First-principles data

With transition-state theory on rev-vdW-DF2//r2SCAN+rVV10 (no better than guessing on published processes), we obtain for the initial uptake of trimethylaluminium after the inhibitor butanethiol (100 Pa; a layer with a one-molecule gap in each cell wherever it stays) on bare copper(111) versus amorphous SiO2, OH coverage 4.1 nm⁻² (precursor gas at 10 Pa) (remark: this method missed its lab check on sticking probabilities; first steps on ideal surfaces, not a film's selectivity; one patch of a glass that a learned potential made; the limits are for a further step that takes 1 s or no time; the slab has a lower form; this approach missed its lab check on selectivity; uptake on Cu(111) may be too high) a lower limit of log10 of the uptake rate on Cu(111) over that on SiO2 (150 °C) of -14.1, a lower limit of log10 of the uptake rate on Cu(111) over that on SiO2 (250 °C) of -12.3, a upper limit of log10 of the uptake rate on Cu(111) over that on SiO2 (150 °C) of -7.3 and a upper limit of log10 of the uptake rate on Cu(111) over that on SiO2 (250 °C) of -6.7.